Simulation summary

According to r²SCAN, rhombohedral B2PSb(11-20) surface [R3m] (t_film = 8.6 Å) has an E_vac − E_CBM of 4.7 eV.